First-principles data

amorphous La2O3, Ca in an interstitial position (Ca(i)) by DFT-HSE06 (remark: this method missed its lab check; a learned potential made the glass; only 2 of 4 sites gave a value) => trap level σ over sites (vertical transition +1 → +2, energies from E_v) 0.30 eV